DFT results

Compound & Symmetry & Case & Theory & Remark & Energy of substitution [eV] \\
\hline
Ag3 In3 Sn2 & P3m1, trigonal & Pb_In (next to 9 In and 3 Sn), 1 in 12 & LDA & doubtful & 0.03 \\